## amorphous InZnO_x (In/Zn = 2/1), O atom (neighbours Zn at 2.04 Å (which has 4 O), In at 2.14 Å (6 O), In at 2.15 Å (5 O), In at 2.17 Å (5 O)), defect-free, quenched sample 5, 1 eV broadening, energy scale calibrated to ZnO's measured peak
LAK with a full core hole on r2SCAN geometries results
remark: not checked against measurements; a learned potential made the glass
O K-edge absorption intensity at the top of peak 1 of 3 (as a cross section): 0.82 Mb
maximum cross-section σ_max of O K-edge absorption peak 2 of 3: 0.75 Mb
maximum cross-section of the 3rd of 3 peaks in the O K-edge absorption spectrum: 0.75 Mb

## amorphous InGaO_x (In/Ga = 1/1), O atom (bonded to 1 In and 2 Ga; 3.73 Å from the defect) at an O vacancy (charge 0; the missing O was bonded to 1 In and 2 Ga; nearest metals In at 1.5 Å, Ga at 1.8 Å, Ga at 2.5 Å, Ga at 3.0 Å and Ga at 3.6 Å)
HSE06 on r2SCAN geometries results
remark: such values missed their lab check; a learned potential made the glass
¹⁷O quadrupole coupling constant (C_Q): 4.68 MHz

## the aqueous cleavage of the Si-N bond of SiF3-N(SiH3)2 (a cluster model of silicon nitride) by water (helped by acetic acid), 3 further explicit waters, etchant at 1 mol/L, associative path
LC-ωPBE-D3(BJ)/SMD//B3LYP-D4 results
remark: this method missed its lab check
free energy of the Si–N bond-breaking transition state TS4 relative to the isolated reactants at 25 °C: 12.9 kJ/mol
ΔGPC relative to isolated reactants (T = 25 °C): -17.7 kJ/mol

## 4H-SiC (P63mc), boron–sulfur defect pair (BSi–SC), 4H polytype, charge 0, spin 1/2, on the hexagonal site of C and the hexagonal site of Si, about Cs symmetry, nucleus: C with 4 Si at 1.84 to 1.89 Å, 1.84 Å from the atom with the most spin
r2SCAN on HSE06 geometries results
remark: the cell is far too small for this state; sensitive to the k-mesh
Voronoi atomic spin population ρ: 0.017 electrons

## monoclinic ZrO2 (P21/c), arsenic dopant on an oxygen site (AsO), on the O site with 3 Zr neighbours at a mean 2.09 Å, net spin 1 μB at charge +6 and 0 μB at charge +5, in a metastable form at charge +6
r²SCAN results
remark: it has rearranged away from the named sites; one charge is never the lowest (negative U); an unsure charge correction; one charge would lose its carrier to a band; such values missed their lab check
effective phonon energy ħΩ in charge state +6, along the +6/+5 configuration coordinate: 33 meV
E_rel (q = +5, from the q = +6 geometry): 1.14 eV
Huang-Rhys parameter for charge state +5, from the relaxed geometry of charge state +6: 27
effective phonon energy ħΩ in charge state +5, along the +6/+5 configuration coordinate: 37 meV
full width at half maximum of the emission band at 0 K for electron capture at charge +6: 0.58 eV

## gaseous AsCl2(NEtMe), name: dichloro(ethylmethylamino)arsine
binary-encounter-Bethe (BEB) theory on G0W0 levels//ωB97X-D3(BJ) results
remark: not checked against measurements
total ionisation cross section σ_ion for 10 eV electrons: 0.0793 Å²
total ionisation cross section σ_ion for 12 eV electrons: 0.763 Å²
total ionisation cross section σ_ion for 15 eV electrons: 3.23 Å²
total ionisation cross section σ_ion for 20 eV electrons: 8.28 Å²
total ionisation cross section σ_ion for 30 eV electrons: 15.4 Å²
total ionisation cross section σ_ion for 50 eV electrons: 20.9 Å²

## the reaction CCF2* → CF2* + C* on Rh(100)
r2SCAN+rVV10//rev-vdW-DF2 results
remark: the same calculation in rev-vdW-DF2 missed its lab check
reaction barrier measured from the adsorbed reactant: 0.99 eV

## COOH adsorbed on the (0001) face of ruthenium with an existing adlayer of 2.5 acac/nm², 1.59 nm² cell, acac: acetylacetonate
r2SCAN+rVV10//rev-vdW-DF2 results
remark: the same calculation in rev-vdW-DF2 missed its lab check on clean surfaces
E_f [H2O(g)/CH4(g)/H2(g) reference]: 1.23 eV

## Si-H bond cleavage in SiH(GeH3)(OH)-H (SiGe cluster model) by aqueous HF2⁻, 3 further explicit waters, etchant at 1 mol/L, associative path
ωB97M-V/C-PCM//B3LYP-D4 results
remark: this method missed its lab check
Gibbs free energy of association of the separated reactants into the reactant complex at 25 °C: 24.3 kJ/mol
Gibbs energy of activation Δ‡G for TS1 measured from the isolated reactants (formation of the Si-F bond, 25 °C): 55.3 kJ/mol
ΔG(INT) vs. separated reactants (adduct, 25 °C): 21.7 kJ/mol
Gibbs free energy of TS2 (Si–H bond cleavage with H transfer) relative to the separated reactants at 25 °C: 52.1 kJ/mol
ΔGPC relative to isolated reactants (T = 25 °C): -90.8 kJ/mol

## Hf segregant at the Ti-terminated Mo(110)/TiN(111) coincidence interface, one solute atom per 0.98 nm², matched at 14:13 surface cells, rotated by 0.8°, TiN strained by 0.2% and -2.7%
GGA-PBEsol results
remark: the same calculation in r2SCAN missed its lab check; an idealized interface, with no sites tried inside the TiN
Rice-Wang ΔW_sep per solute, solute retained on the cleaved Mo surface (< 0 embrittling): -0.87 eV

## SiH3CH3 adsorbed on (112)-oriented, Si-terminated tetragonal MoSi2 after prior adsorption of 12.1 O atoms/nm², 1.24 nm² cell
rev-vdW-DF2 results
remark: this method missed its lab check on clean surfaces; the surface itself rearranges; the layer has a lower arrangement that the search missed; may include a further rebuilding of the surface
adsorption energy E_ads (negative = bound): -0.63 eV

## Ga-site vacancy with H added, near the interface of Al2SiO5 on GaN(0001), 3.5 Å into the GaN from interface 1, the Ga face, (0001), of GaN against Al2SiO5
r²SCAN results
remark: one site in one model; includes a wider rearrangement of the stack; a broken-symmetry spin state; not checked against measurements
H binding energy at fixed charge state q = +1 (free-atom reference, positive = bound): 3.61 eV

## gas-phase insertion Pt(CH3)3Cp + SiCl2 → Pt(SiCl2CH3)(CH3)2Cp
PBE0-D3(BJ) on a saddle from the learned potential OrbMol-v2 results
remark: not checked against measurements; DFT didn't confirm this saddle
singlet transition-state energy without ZPE relative to the free reactants: 62.3 kJ/mol

## Si/Ti-terminated (131) surface of C54-type TiSi2 containing one Sb-on-Ti point defect 4.6 Å deep, axes a < b < c
r2SCAN+rVV10 on rescaled rev-vdW-DF2 geometries results
remark: the same calculation in rev-vdW-DF2 missed its lab check on pure metals
reaction energy of Sb-for-Ti substitution by SbH3 gas, with 3/2 H2(g) and solid Ti as by-products: 3.57 eV

## bare Ta(110), O atom (in CH2O; bonded to C, and to 2 Ta of the surface) of the adsorbed product of the step OMe* → H2C=O* + H* (earlier: OMe is adsorbed alone), coverage 0.81 per nm²
r2SCAN+rVV10 results
remark: the product may have lower forms
internuclear distance of the oxygen-carbon bond: 1.48 angstrom
min. O-Ta bond length (to surface): 2.08 angstrom
longest adsorbate–surface O–Ta bond: 2.16 angstrom
height relative to the topmost heavy atom of the surface before adsorption: 1.5 angstrom

## gaseous Ti(NMe2), name: (dimethylamido)titanium
G0W0@ωB97X-D3(BJ)//ωB97X-D3(BJ) results
remark: not checked against measurements; a ground state's spin is unsure
ionisation energy of occupied level 13, counted from the highest, degenerate levels grouped: 26.7 eV

## amorphous InGaZnO4 of low density (5.53 g/cm³), Zn atom (bonded to 4 O; 2.32 Å from the defect) at two interstitial H from a split H2 (charge 0; as one H on metal and a hydroxyl; the metals nearest to either H are Zn at 1.7 Å, Zn at 1.7 Å, Zn at 2.3 Å, Ga at 2.4 Å and Ga at 2.6 Å)
r²SCAN results
remark: such values missed their lab check; a learned potential made the glass
⁶⁷Zn NMR quadrupolar coupling parameter C_Q: -28.9 MHz
electric field gradient asymmetry parameter: 0.36

## B substituting for Si at the coincidence interface of tetragonal MoSi2(110) with Si-terminated 3C-SiC(111), substituting on the most open Si site, one solute atom per 0.71 nm², matched at 4:9 surface cells, rotated by 0.1°, SiC strained by -2% and -2.3%
r²SCAN results
remark: not checked against measurements; an idealized interface, with no sites tried inside the SiC; the solute relaxes over 1 Å off that site
solute segregation energy, referenced to a substitutional site in bulk MoSi2 (negative values favour segregation): 0.22 eV

## aqueous reaction between the HF2⁻ anion and Si(SiH3)3-H (a cluster analogue of silicon) that breaks the Si–H bond, 1 further explicit water, etchant at 1 mol/L, associative path
ωB97M-V/SMD//B3LYP-D4 results
remark: this method missed its lab check; rough, as its top isn't a saddle; with so few waters the barrier may be far off
largest free energy barrier at 25 °C measured from the reactants or any preceding minimum: 89.4 kJ/mol
log10 of the per-bond transition state theory rate in s⁻¹ at 25 °C in 1 M etchant: -2.9
log_10 of the per-bond second-order Eyring rate constant (M⁻¹ s⁻¹) at 25 °C in the dilute limit: -2.9

## amorphous InGaO_x (In/Ga = 1/2), In atom (bonded to 5 O; 3.16 Å from the defect) at interstitial H (charge -1; as a hydroxyl; nearest metals Ga at 2.5 Å, Ga at 2.6 Å, In at 2.7 Å, In at 3.2 Å and Ga at 3.2 Å)
r²SCAN results
remark: such values missed their lab check, which had only other elements; a learned potential made the glass; metals trap two of the electrons, and in HSE06 such forms are almost never as stable as charge +1
¹¹⁵In quadrupolar coupling constant C_Q: 241 MHz
electric field gradient asymmetry parameter: 0.55

## AlRu (Pm-3m), iodine in an interstitial position (I_{i}), most stable site, I taken from I2 gas
r2SCAN+rVV10 on rescaled r2SCAN geometries results
remark: not checked against measurements; the lowest interstitial has a host atom off its site, which may take a high barrier to reach; the small cell strains the interstitial, raising its energy
solution energy without ZPE correction: 8.16 eV
zero-point-corrected dissolution energy (zero-point term from r²SCAN): 8.19 eV

## XeF2 adsorbed on bare β-Ga2O3(010), coverage 0.73 per nm², intact
r2SCAN+rVV10 results
remark: the surface is metastable, as it has a lower form; at best metastable, as a reacted form is lower in r2SCAN+rVV10
net charge of the adsorbed species by Bader partitioning: 0.02 e
shift in the local vacuum level above the surface upon adsorption: -0.54 eV

## bare Si0.5Ge0.5(100), with buckled dimers (p(2×2)), one impact of a neutral 50 eV Ar atom, incident at 55° from the normal, on a line that passes 1.65 Å from Ge at the top and 1.99 Å from Ge 1.5 Å below the top, slab at 0 K, depths below the host's highest atom, negative above it
r2SCAN molecular dynamics results
remark: one trajectory, not a mean
distance of the incident particle from the nearest target atom 121.2 fs into the simulation: 4.32 angstrom

## amorphous In-Ga oxide (In:Ga = 2:1), In atom (bonded to 6 O; 3.99 Å from the defect) at interstitial H (charge -1; as H on metal; nearest metals In at 1.8 Å, In at 1.9 Å, In at 2.9 Å, In at 3.0 Å and Ga at 3.7 Å)
HSE06 on r2SCAN geometries results
remark: such values missed their lab check, which had only other elements; a learned potential made the glass; usually not the lowest form at this charge
¹¹⁵In quadrupolar coupling constant C_Q: -245 MHz